Computed values

amorphous In-Ga-O with In:Ga = 2:1, H atom (neighbours Ga at 1.57 Å (which has 3 O), In at 2.07 Å (5 O); nearest O at 2.52 and 2.52 Å) at interstitial H (charge -1; as H on metal; nearest metals Ga at 1.6 Å, In at 2.1 Å, In at 2.6 Å, In at 3.2 Å and In at 3.5 Å) by DFT (r2SCAN) (remark: such values missed their lab check, which had only other elements; a learned potential made the glass; usually not the lowest form at this charge) -> quadrupole coupling C_Q of ²H 0.081 MHz, field-gradient asymmetry η 0.18
isolated slab of 6 cation layers cleaved from bulk rutile TiO2 (P42/mnm) along the (110) plane, 2×1 cell, bare, 2 Nd and 1 V_O per 38 Å² cell with Nd substituted for Ti, dopants in the middle layers by r2SCAN+rVV10 (remark: not checked against measurements) -> mean effective coordination number of Nd 7.05, mean bond length of Nd 2.417 Å, mean Bader charge of Nd 2.20 e, shortest distance from Nd to Nd 3.75 Å, shortest distance from Nd to O vacancy 3.24 Å, mean change in the bond vectors far from the dopants 0.04 Å
amorphous Ga2O3 containing one interstitial O2 molecule by hybrid DFT (HSE06) (remark: a learned potential made the glass; not checked against measurements; only 4 of 8 sites gave a value; it may sooner change its charge at most sites; a lower hop is often missed; one hop doesn't show how mobile it is; the sites that gave a value needn't be typical) -> standard deviation over sites beside voids of the lowest single-hop barrier (charge 0, O2 moves to another place) 0.79 eV
reaction Ru(dmbd)(CO)3* → Ru(CO)3* + dmbd* on Al-terminated RuAl(100) precovered with 22.3 Ru per nm², 1.61 nm² cell, dmbd: 2,3-dimethylbutadiene by rev-vdW-DF2 (remark: this method missed its lab check on clean surfaces' barriers; the surface itself rearranges; the layer rearranges into a higher form than its reference, and a lower one may exist; the search may have missed a lower arrangement of the layer; no saddle was found on the path; it binds differently on the clean surface; the clean surface's value is doubtful) -> energy of the proposed path's top less that on the clean surface, both relative to the gas -4.42 eV
hydroxylated (-111) surface of monoclinic ZrO2 with 4.5 bridging OH groups per nm², surface O atom (bonded to H and Zr; accepting an H bond from O; 0.4 Å above the adsorbate-free surface's top heavy atom) beside intact adsorbed H2O2, adsorbed at an areal density of 0.75/nm² by r2SCAN+rVV10 (remark: at best metastable, as a reacted form is lower; a bond of the surface opens) -> bond length O-H 0.96 Å, bond length O-Zr 2.10 Å, hydrogen-bond length from H to its acceptor (accepted from O) 1.44 Å
zinc-blende GaAs (F-43m), vacancy of Ga next to interstitial H, charge -2, C3v symmetry, local vibrational mode: the highest of 2, mainly a stretch of As-H by HSE06 at r2SCAN's lattice -> harmonic wavenumber (64-site cell, one k-point) 2171 cm-1
amorphous In-Zn-O with In:Zn = 1:2, O atom (bonded to 2 In and 2 Zn at 2.03 to 2.24 Å), no defects, quench #5 by r2SCAN with semicore states (remark: such values missed their lab check; a learned potential made the glass) -> quadrupole coupling C_Q of ¹⁷O 4.14 MHz
rutile TiO2 (P42/mnm), palladium substituting for titanium, charge -1, spin 1/2, about D2h symmetry, nucleus: O with 2 Ti at 1.88 to 1.97 Å and 1 Pd at 2.02 Å, 2.02 Å from the atom with the most spin, mean of 4 alike by hybrid DFT (HSE06) -> isotropic ¹⁷O hyperfine coupling a -15.8 MHz, axial ¹⁷O hyperfine coupling b (A∥ = a + 2b) -1.97 MHz, quadrupole coupling eQVzz/h of ¹⁷O -5.69 MHz, field-gradient asymmetry η 0.50, net spin on the atom (in its Voronoi cell) 0.009 electrons, net s spin on the atom (in its PAW sphere) 0.002 electrons